First-principles data

LaRh(BO<sub>3</sub>)<sub>2</sub> (R-3, rhombohedral) / r²SCAN (remark: without LO-TO splitting) / highest zone-center phonon frequency: 1258 cm-1
Ba<sub>3</sub>InCl<sub>3</sub>F<sub>6</sub> (P6<sub>3</sub>/m, hexagonal) / r²SCAN (remark: without LO-TO splitting) / highest zone-center phonon frequency: 460 cm-1
barium thioaluminate (I422, tetragonal) / r2SCAN+rVV10 (remark: without LO-TO splitting) / highest zone-center phonon frequency: 518 cm-1
Ba2MnF6 (P-3m1) / r2SCAN+U (remark: has imaginary modes; without LO-TO splitting) / highest zone-center phonon frequency: 441 cm-1
Sr<sub>6</sub>MgRu<sub>2</sub>O<sub>12</sub> (C2/m, monoclinic) / r²SCAN (remark: without LO-TO splitting) / highest zone-center phonon frequency: 802 cm-1
Ag<sub>2</sub>ZnSiO<sub>4</sub> (Pc, monoclinic) / r²SCAN (remark: without LO-TO splitting) / highest zone-center phonon frequency: 930 cm-1
Ti<sub>3</sub>VO<sub>8</sub> (C222, orthorhombic) / r2SCAN+U (remark: has imaginary modes; without LO-TO splitting) / highest zone-center phonon frequency: 789 cm-1
MnGeOTe (P2<sub>1</sub>/m, monoclinic) / r²SCAN (remark: has imaginary modes; without LO-TO splitting) / highest zone-center phonon frequency: 520 cm-1